Computed values

When Cs2HgSnSe4 (space group I-42m) is calculated with DFT-HSE06, the theoretical least direct gap is 2.40 eV and the theoretical band gap with spin-orbit coupling is 2.26 eV.